When C8H14O12Sr2 (space group P21/c, no. 14) is calculated with r2SCAN + SOC, the r2SCAN-calculated gap including spin-orbit effects is 5.30 eV.
We ran r2SCAN meta-GGA on ordered Hf0.75Zr0.25Ru (space group Pmmm, no. 47) and found that its elastic constant C11 is 394 GPa, its elastic constant C12 is 108 GPa, its elastic constant C13 is 109 GPa, its elastic constant C22 is 335 GPa, its elastic constant C23 is 170 GPa and its elastic constant C33 is 334 GPa.
We ran r2SCAN+rVV10 on PtBi4 (space group I41/a, no. 88) and found that its average net Bader charge per Pt atom is -0.96 e and its average net Bader charge per Bi atom is 0.24 e.
When RuRh4Ga5 (space group P4/mmm, no. 123) is calculated with r2SCAN meta-GGA, the formation energy from the elements is -0.67 eV atom⁻¹.
We ran r2SCAN+U on NiVO(PO4)2 (space group Pnma, no. 62) and found that its energy offset ΔE to the next same-spin valence band is 0.32 eV.
When FeCo5Al6 (space group Cmmm) is calculated with r2SCAN meta-GGA, the main component V_zz of the EFG tensor at Fe is -0.43 ×10²¹ V/m² and the Fe quadrupolar asymmetry parameter η_Q is 0.41.
When Fe5Co3 (space group Immm) is calculated with r2SCAN meta-GGA, the formation energy from the elements is -0.18 eV atom⁻¹.
When BaLaAu2Sn2 (space group P-3m1, no. 164) is calculated with r2SCAN meta-GGA, the elastic constant C11 is 121 GPa, the elastic constant C12 is 44.5 GPa, the elastic constant C13 is 40.8 GPa, the elastic constant C33 is 53.7 GPa, the elastic constant C44 is 24.9 GPa and the elastic constant C14 is 4.8 GPa.